Simulation summary

HSE06 gives antiperovskite Mg<sub>3</sub>BiN a theoretical least direct gap of 1.49 eV and a theoretical band gap with spin-orbit coupling of 0.81 eV.